First-principles data

At the r²SCAN on r²SCAN+rVV10 geometries level, a slab model of the orthorhombic Pca21 HfO2 (100) surface (free-standing, 6 cation layers) (polarization axis c, 1×2 in-plane supercell, no surface passivation, 2 Hf replaced by Al plus 1 O vacancy per 51 Å², substitution one cation layer below the outermost) (remark: the same calculation in r2SCAN+rVV10 missed its lab check; the doped film is only metastable; the doped film is only metastable with the dopants in the middle) shows an E_seg (referenced to the film center, negative if favorable) of -0.400 eV per Al.